DFT results

[PET-OMAD-S (machine-learned potential)] HfO2 [C2/m], (100)-plane biaxial strain: -1.6%: strain energy = 6.185 meV atom⁻¹, average in-plane normal stress (+ tensile, − compressive) = -4.373 GPa
[PBE] Sn2ZrTiO6 [Pmm2], +3% uniaxial strain along [001], other dimensions held: strain energy = 1.712 meV atom⁻¹, uniaxial stress σ (positive in tension) = 1.196 GPa
[GFN1-xTB (tight binding)] ordered MoS1.75Se0.25 [Pm], (001)-plane biaxial strain: -1.5% (remark: doubtful: it relaxed to a cell whose proportions differ from the given one's by over 8%): strain energy = 4.820 meV atom⁻¹, average in-plane normal stress (+ tensile, − compressive) = -2.898 GPa
[PET-OMat-S (machine-learned potential)] Al4GeSiS10 [Pmn21], (001)-plane biaxial strain: +1.6%: strain energy = 3.585 meV atom⁻¹, average in-plane normal stress (+ tensile, − compressive) = 1.623 GPa
[PBEsol] CoNi4Si10 [I4/m], (001)-plane biaxial strain: -2% (remark: doubtful): strain energy = 7.850 meV atom⁻¹
[rigid-ion Morse (force field)] GeSiO4 [Cmmm], +0.8% biaxial strain in the (001) plane: strain energy = 1.605 meV atom⁻¹, average in-plane normal stress (+ tensile, − compressive) = 3.564 GPa
[Stillinger-Weber (force field)] ordered Cd0.5Zn0.5S [P3m1], -3% (11-20) biaxial strain, out-of-plane dimension fixed: strain energy = 25.58 meV atom⁻¹, average in-plane normal stress (+ tensile, − compressive) = -6.608 GPa
[MACE-MPA-0 (machine-learned potential)] YSc2InN4 [I-4m2], -2% [001] uniaxial strain: strain energy = 4.295 meV atom⁻¹, uniaxial stress σ (positive in tension) = -5.582 GPa
[EAM (force field)] FeCoNi2 [Pmmm], -2% biaxial strain in the (001) plane: strain energy = 9.233 meV atom⁻¹, average in-plane normal stress (+ tensile, − compressive) = -6.796 GPa
[SevenNet-l3i5 (machine-learned potential)] GeBiSbTe4, freestanding sheet, strained +2.4% along both in-plane axes: strain energy = 6.283 meV atom⁻¹, mean in-plane stress (σ_xx + σ_yy)/2 (negative in compression) = 1.741 N/m
[PBEsol] RuRh3Co2 [C2/m], (001)-plane biaxial strain: +2.4% (remark: doubtful): strain energy = 24.28 meV atom⁻¹
[Stillinger-Weber (force field)] Hg4S2SeTe [P3m1], (11-20)-plane biaxial strain: -3%: strain energy = 12.35 meV atom⁻¹, average in-plane normal stress (+ tensile, − compressive) = -2.387 GPa
[GFN1-xTB (tight binding)] In2GaAlN4 [Pc], (001)-plane biaxial strain: -1.6%: strain energy = 4.037 meV atom⁻¹, average in-plane normal stress (+ tensile, − compressive) = -2.832 GPa
[LDA] Sn6SSe2Te3 [C2/m], (001)-plane biaxial strain: +2%: strain energy = 5.426 meV atom⁻¹, average in-plane normal stress (+ tensile, − compressive) = 1.560 GPa
[PET-OMat-S (machine-learned potential)] Y2Ni12As7 [P-6], (0001)-plane biaxial strain: +1%: strain energy = 1.852 meV atom⁻¹, average in-plane normal stress (+ tensile, − compressive) = 2.112 GPa
[GFN1-xTB (tight binding)] 4H-Ge, +4.5% (0001) biaxial strain, out-of-plane dimension fixed: strain energy = 43.17 meV atom⁻¹, average in-plane normal stress (+ tensile, − compressive) = 5.370 GPa
[non-SCC DFTB (tight binding)] orthorhombic tridymite (SiO2) [C2221], +3% [010] uniaxial strain: strain energy = 3.285 meV atom⁻¹, uniaxial stress σ (positive in tension) = 2.731 GPa
[MACE-MPA-0+D3(BJ) (machine-learned potential)] AgO4I [I-42m], +1% biaxial strain in the (001) plane: strain energy = 0.396 meV atom⁻¹, average in-plane normal stress (+ tensile, − compressive) = 0.408 GPa
[PET-OMat-S (machine-learned potential)] Au3CuSn4 [P2/m], +3% uniaxial strain along [001], other dimensions held: strain energy = 5.455 meV atom⁻¹, uniaxial stress σ (positive in tension) = 2.596 GPa
[PBE] Ga2AlPAs2 [P3m1], under uniaxial strain of +2.4% in the [0001] direction, other dimensions fixed: strain energy = 5.563 meV atom⁻¹, uniaxial stress σ (positive in tension) = 3.213 GPa
[PBE] Hf3NbO8 [P-4m2], (110)-plane biaxial strain: -1.6%: strain energy = 7.471 meV atom⁻¹, average in-plane normal stress (+ tensile, − compressive) = -6.634 GPa
[PET-OMat-S+D3(BJ) (machine-learned potential)] Li3CuO3 [P42/mnm], +3% biaxial strain in the (001) plane, other dimensions held: strain energy = 9.472 meV atom⁻¹, average in-plane normal stress (+ tensile, − compressive) = 5.244 GPa
[PET-OMAD-S (machine-learned potential)] NaLiSn4As4 [P2/m], (001)-plane biaxial strain: -1.6%: strain energy = 4.120 meV atom⁻¹, average in-plane normal stress (+ tensile, − compressive) = -1.771 GPa
[MACE-MPA-0 (machine-learned potential)] IrCo [R-3m], -1.2% [0001] uniaxial strain: strain energy = 2.465 meV atom⁻¹, uniaxial stress σ (positive in tension) = -5.129 GPa
[PET-OMAD-S (machine-learned potential)] W3GeSi5 [Cm], -1.5% [010] uniaxial strain: strain energy = 4.076 meV atom⁻¹, uniaxial stress σ (positive in tension) = -6.458 GPa
[PBE] ordered In0.5Ga0.5N [P3m1], (11-20)-plane biaxial strain: -3%: strain energy = 21.40 meV atom⁻¹, average in-plane normal stress (+ tensile, − compressive) = -8.066 GPa
[PET-OMat-S (machine-learned potential)] Pb3Ge3WO12 [R3], (0001)-plane biaxial strain: +1%: strain energy = 0.542 meV atom⁻¹, average in-plane normal stress (+ tensile, − compressive) = 0.431 GPa
[MACE-MPA-0+D3(BJ) (machine-learned potential)] YLuAl2O6 [P-3m1], +1.6% biaxial strain in the (0001) plane, other dimensions held: strain energy = 6.544 meV atom⁻¹, average in-plane normal stress (+ tensile, − compressive) = 5.518 GPa
[PET-OMat-S (machine-learned potential)] InGaPSb [P3m1], +2.4% biaxial strain in the (0001) plane, other dimensions held: strain energy = 11.83 meV atom⁻¹, average in-plane normal stress (+ tensile, − compressive) = 2.641 GPa
[LDA] MoSSe [P-6m2], (0001)-plane biaxial strain: +0.75%: strain energy = 1.593 meV atom⁻¹, average in-plane normal stress (+ tensile, − compressive) = 1.926 GPa
[PBEsol] Rh5B4 [P63/mmc], -1% uniaxial strain along [11-20]: strain energy = 0.678 meV atom⁻¹, uniaxial stress σ (positive in tension) = -1.913 GPa
[LDA] tetragonal PbTiO3, (001)-plane biaxial strain: +3%: strain energy = 15.60 meV atom⁻¹, average in-plane normal stress (+ tensile, − compressive) = 7.199 GPa